amorphous SiO$_{2}$ with 4.1 OH/nm², reaction [C7H17NO2Si]H* + Ru(EtCp)2 → [C7H17NO2Si]Ru(EtCp)* + EtCpH (Ru(EtCp)2 = bis(ethylcyclopentadienyl)ruthenium) at a full inhibitor layer of (3-aminopropyl)triethoxysilane (bound by APTES + H* → SiC7H18NO2* + C2H6O; 1.4 per nm²), less one molecule per cell,, in-plane cell area 1.45 nm² / r²SCAN+rVV10 (remark: not checked against measurements; an unconfirmed saddle; one patch of a glass that a learned potential made; the slab has a lower form) / saddle-point energy relative to the isolated reactants: 1.79 eV / reaction barrier from the adsorbed state: 3.00 eV
bare Ru(0001), reaction [CH3S]* + Ru(tmm)(CO)3 → [CH3S]Ru(tmm)(CO)2* + CO (Ru(tmm)(CO)3 = tricarbonyl(trimethylenemethane)ruthenium) at a full inhibitor layer of methanethiol (bound by MeSH → CH3S* + ½ H2; 6.3 per nm²), 1.57 nm² cell / rev-vdW-DF2//r²SCAN+rVV10 (remark: not checked against measurements; an unconfirmed saddle) / saddle-point energy relative to the isolated reactants: 1.72 eV / reaction barrier from the adsorbed state: 2.01 eV
bare Mo(110), reaction MoOCl4 → MoOCl3* + Cl* at a full inhibitor layer of acetic acid (bound by AcOH → C2H3O* + O* + ½ H2; 3.9 per nm²), less one molecule per cell,, 1.54 nm² cell / optB88-vdW//r²SCAN+rVV10 (remark: not checked against measurements; from a constrained structure, not a true saddle) / saddle-point energy relative to the isolated reactants: -3.13 eV / reaction barrier from the adsorbed state: 0.07 eV
amorphous HfO$_{2}$ with 6.7 OH/nm², reaction O-H* + HfCp(NMe2)3 → O-Hf(C5H5)(NMe2)2* + HNMe2 (HfCp(NMe2)3 = (cyclopentadienyl)tris(dimethylamido)hafnium) at a full inhibitor layer of butyltrihydroxysilane (bound by Si(nBu)(OH)3 + OH* → SiC4H11O3* + H2O; 4.2 per nm²), less one molecule per cell,, in-plane cell area 1.19 nm² / optB88-vdW//r²SCAN+rVV10 (remark: not checked against measurements; a lower path may exist; from a constrained structure, not a true saddle; one patch of a glass that a learned potential made; the reference layer relaxed to a lower form) / saddle-point energy relative to the isolated reactants: 3.36 eV / reaction barrier from the adsorbed state: 4.51 eV / inhibitor-induced shift in transition-state energy (inhibited minus uninhibited surface, each at its best site): 5.10 eV
Cu(111) (clean surface), reaction [C2F3O2]* + HfCl4 → Cl* + [C2F3O2]HfCl3* at a full inhibitor layer of CF3COOH (bound by CF3COOH → C2O2F3* + ½ H2; 6.1 per nm²), less one molecule per cell,, in-plane cell area 1.48 nm² / rev-vdW-DF2//r²SCAN+rVV10 (remark: not checked against measurements; the top may be a constrained point on the way into the layer) / saddle-point energy relative to the isolated reactants: 0.11 eV
W(110) (clean surface), reaction HfCl4 → HfCl3* + Cl* at a full inhibitor layer of butylamine (bound by BuNH2 → C4H10N* + ½ H2; 6.1 per nm²), less one molecule per cell,, in-plane cell area 1.48 nm² / r²SCAN+rVV10 (remark: not checked against measurements; from a constrained structure, not a true saddle; the inhibitors move aside, over an unknown barrier; the top may be a constrained point on the way into the layer) / saddle-point energy relative to the isolated reactants: 1.58 eV / inhibitor-induced shift in transition-state energy (inhibited minus uninhibited surface, each at its best site): 4.60 eV
a-Si$_{3}$N$_{4}$ with 4.3 NH$_{2}$/nm² and 4.3 NH/nm², reaction N-H* + MoOF4 → N-MoOF3* + HF at a full inhibitor layer of acetylacetone (enol) (bound by Hacac + NH2* → C5H7O2* + NH3; 3.4 per nm²), less one molecule per cell,, in-plane cell area 1.16 nm² / rev-vdW-DF2//r²SCAN+rVV10 (remark: not checked against measurements; its edge-sharing tetrahedra may be unusually reactive; one patch of a glass that a learned potential made; the slab has a lower form) / saddle-point energy relative to the isolated reactants: 0.75 eV / reaction barrier from the adsorbed state: 1.82 eV / inhibitor-induced shift in transition-state energy (inhibited minus uninhibited surface, each at its best site): 1.34 eV / E(separated products) − E(separated reactants): 0.10 eV
amorphous TiO2 with 4.1 OH per nm², reaction O-H* + MoCl5 → O-MoCl4* + HCl at a full inhibitor layer of bis(dimethylamino)dimethylsilane (bound by SiMe2(NMe2)2 + H* → SiC4H12N* + C2H7N; 2.0 per nm²), 1.46 nm² cell / HSE06-D3(BJ)//r²SCAN+rVV10 (remark: not checked against measurements; its electronic state is in doubt; one patch of a glass that a learned potential made) / saddle-point energy relative to the isolated reactants: -0.25 eV / inhibitor-induced shift in transition-state energy (inhibited minus uninhibited surface, each at its best site): 0.86 eV
amorphous Al$_{2}$O$_{3}$ with 7.2 OH/nm², reaction Mo(cht)(CO)3 → Mo(cht)(CO)2* + CO (Mo(cht)(CO)3 = tricarbonyl(cycloheptatriene)molybdenum) at a full inhibitor layer of ethanol (bound by EtOH + OH* → C2H5O* + H2O; 5.4 per nm²), less one molecule per cell,, in-plane cell area 1.11 nm² / HSE06-D3(BJ)//r²SCAN+rVV10 (remark: not checked against measurements; from a constrained structure, not a true saddle; one patch of a glass that a learned potential made; the slab has a lower form) / saddle-point energy relative to the isolated reactants: 2.37 eV / reaction barrier from the adsorbed state: 3.32 eV / inhibitor-induced shift in transition-state energy (inhibited minus uninhibited surface, each at its best site): 2.10 eV
hydrogenated amorphous silicon carbide (a-SiC:H, 42 at.% H, Si$_{40}$C$_{44}$H$_{60}$ cell), reaction Si-C + HF → Si-F + H-C of one molecule with one Si-C bond, single typical site, bond length 1.89 Å, first shell of target Si: 4 C, of leaving C: 2 H and 2 Si, angles to the bond at C: 105°, 107°, 115° / r²SCAN on r²SCAN+rVV10 geometries (remark: barely checked against measurements; the glass is a bond-switching model; probably about 0.2 eV too low, to judge by coupled cluster on molecules; the highest of 2 saddles; a higher saddle may lie on the way) / TS energy (relative to the isolated molecule and bare glass): 2.05 eV / E$_{act}$ with respect to the molecule's most favorable state next to the bond: 2.22 eV
bare TiN(100) surface, reaction [C2H6N]* + RuCp2 → C5H5* + [C2H6N]Ru(C5H5) (RuCp2 = bis(cyclopentadienyl)ruthenium) at a full inhibitor layer of bis(dimethylamino)dimethylsilane (bound by SiMe2(NMe2)2 → SiC4H12N* + C2H6N*; 1.1 per nm²), less one molecule per cell,, in-plane cell area 1.78 nm² / optB88-vdW//r²SCAN+rVV10 (remark: not checked against measurements; from a constrained structure, not a true saddle) / saddle-point energy relative to the isolated reactants: 3.34 eV / reaction barrier from the adsorbed state: 4.23 eV